Crystal  Symmetry  Theory  Result
BiSrO3  C2/m  hybrid DFT (HSE06)  mean Sr–neighbor distance (5 nearest neighbors) 2.576 Å
In2CaSr2As4  C2/m  hybrid DFT (HSE06)  mean Sr–neighbor distance (5 nearest neighbors) 3.138 Å; mean Ca–neighbor distance (5 nearest neighbors) 3.087 Å